r2SCAN+rVV10 gives a (100)-oriented surface of Tl₂Ag₂GeTe₄ (Fmm2, No. 42) an E_surf of 0.3 J/m2.
DFT-r2SCAN gives Ti₂Si₂O₇ (C2/m, No. 12) a largest site-resolved magnetic moment of 0.69 μB, a saturation magnetic polarisation Js of 0.00 T and an energy gain of the FM state over the most stable alternative spin configuration of -2 meV per magnetic atom.
phonons alone in PBEsol, at 300 K predicts that CaCo₂Si₂ (I4/mmm, No. 139) has a 300 K mean free path of conduction electrons of 13.5 nm.
DFT-r2SCAN predicts that Mg₃MoO₆ (R3, No. 146) has a ρ of 4.20 g/cc, an energy relative to competing phases of 44 meV atom⁻¹ and a cohesive energy per atom of 5.42 eV atom⁻¹.
DFT-HSE06 gives Ge3P4 (P-43m) a calculated E_gap of 0.8 eV.
DFT-r2SCAN gives Yb₂Cr₂C₃ (C2/m, No. 12) an average volume per atom of 13 Å^3/atom.
DFT-HSE06 predicts that LaRhS₃ (Pnma, No. 62) has a calculated E_gap of 1.3 eV.
DFT-r2SCAN predicts that YPdAu₂ (Pmmn, No. 59) has an average volume per atom of 19 Å^3/atom.
DFT-r2SCAN predicts that a (112)-oriented surface of ScV₂Al₄ (I4/mmm, No. 139) has a work function φ of 4.1 eV.
DFT-r2SCAN gives a (111)-oriented surface of sulvanite copper niobium selenide (remark: may be polar) an E_surf of 0.7 J/m2.
DFT-r2SCAN gives ScCoNiSi₃ (I4/mmm, No. 139) a ρ of 4.90 g/cc, an energy relative to competing phases of 50 meV atom⁻¹, a cohesive energy per atom of 5.20 eV atom⁻¹ and a DOS at the Fermi level of 0.40 per eV per atom.
DFT-HSE06 gives RbCd₄P₃ (P4/mmm, No. 123) a calculated direct band gap of 1.06 eV.